DFT results

Within r2SCAN+SOC, orthorhombic Ti3GaC (space group Cmcm, No. 63) is found to have a volume of 14 Å³ per atom.
trigonal KAsS2 (space group P-3m1, No. 164) was studied in M11-L, where its mean electron mass equals 0.24 electron masses.